diamond cubic elemental silicon (Fd-3m, No. 227), (Zn_{Si}–B_{Si}) defect complex, net magnetization 0 μB (q = -1), 1 μB (q = -2); HSE06 + one-dimensional multiphonon theory (remark: the pair isn't bound at some charges; such values missed their lab check badly, and real capture can be far faster); direct multiphonon capture cross-section at 300 K (electron capture at charge -1) 2.3e-16 cm²; direct multiphonon capture cross-section at 150 K (electron capture at charge -1) 1.1e-16 cm²; direct multiphonon capture cross-section at 450 K (electron capture at charge -1) 2.9e-16 cm²; direct multiphonon capture coefficient at 300 K (electron capture at charge -1) 4.9e-09 cm³/s; activation energy of the capture cross-section near 300 K (electron capture at charge -1) 0.02 eV
wurtzite gallium mononitride, Mn_{Ga}, net magnetization 4 μB (q = 0), 5 μB (q = -1); DD-r2SCAN + one-dimensional multiphonon theory with HSE06 coupling (remark: from an extrapolated curve; other routes probably dominate; such values missed their lab check badly, and real capture can be far faster); direct multiphonon capture cross-section at 300 K (hole capture at charge -1) 4.6e-20 cm²
monoclinic ZrO2 (P21/c), Co on Zr's site, net spin 5 μB at charge 0 and 4 μB at charge -1; HISS + one-dimensional multiphonon theory with HSE06 coupling (remark: the host also self-traps holes; near or past the s-wave limit, so it only shows fast capture; such values missed their lab check badly, and real capture can be far faster); direct multiphonon capture cross-section at 300 K (hole capture at charge -1) 7.8e-13 cm²
beta-Si3N4 (P63/m), N on Si's site, net spin 0 μB at charge +1 and 1 μB at charge 0; DD-r2SCAN + one-dimensional multiphonon theory with HSE06 coupling (remark: a lower electronic state was found; the carrier changes its orbital on the way; such values missed their lab check badly, and real capture can be far faster); direct multiphonon capture cross-section at 300 K (hole capture at charge 0) 2.5e-15 cm²
m-hafnium dioxide, P_{O}, 3-coordinate O site, mean O–Hf bond length 2.08 Å, spin-only moments 1 μB (charge +2) and 0 μB (charge +1), charge +1 in a higher-lying local minimum; HSE06 + one-dimensional multiphonon theory (remark: it has rearranged away from the named sites; one charge is never the lowest (negative U); other routes probably dominate; such values missed their lab check badly, and real capture can be far faster); direct multiphonon capture cross-section at 300 K (electron capture at charge +2) 1.3e-24 cm²; direct multiphonon capture cross-section at 450 K (electron capture at charge +2) 2.6e-23 cm²; direct multiphonon capture coefficient at 300 K (electron capture at charge +2) 1.2e-17 cm³/s
4H-SiC (P63mc), P on Si's site next to interstitial H, on the quasi-cubic site of Si, net spin 0 μB at charge +2 and 1 μB at charge +1, in a metastable form at charge +1; r2SCAN + one-dimensional multiphonon theory with HSE06 coupling (remark: one charge is never the lowest (negative U); it has rearranged away from the named sites; the pair isn't bound at some charges; one vibration describes it poorly; from an extrapolated curve; near or past the s-wave limit, so it only shows fast capture; such values missed their lab check badly, and real capture can be far faster); direct multiphonon capture cross-section at 300 K (electron capture at charge +2) 1.3e-12 cm²
alpha-quartz silicon(IV) oxide (P3₂21, No. 154), (Hᵢ–As_{Si}) defect complex, spin state with total moment 1 μB for defect charge -1 and 0 μB for defect charge -2, metastable form of the defect at charge -1; r2SCAN + one-dimensional multiphonon theory with HSE06 coupling (remark: one charge is never the lowest (negative U); the pair isn't bound at some charges; the repulsion is overstated; depends on where the coupling is taken; such values missed their lab check badly, and real capture can be far faster); direct multiphonon capture cross-section at 300 K (electron capture at charge -1) 8.2e-23 cm²
hafnium zirconate (Pc, No. 7), Cu_{Hf}, net magnetization 3 μB (q = 0), 2 μB (q = -1); HISS + one-dimensional multiphonon theory with HSE06 coupling (remark: the same atoms are lower as another defect; the spin is unsure; a lower electronic state was found; a real capture probably passes through an excited state; the host also self-traps holes; from an extrapolated curve; near or past the s-wave limit, so it only shows fast capture; such values missed their lab check badly, and real capture can be far faster); direct multiphonon capture cross-section at 300 K (hole capture at charge -1) 9.7e-14 cm²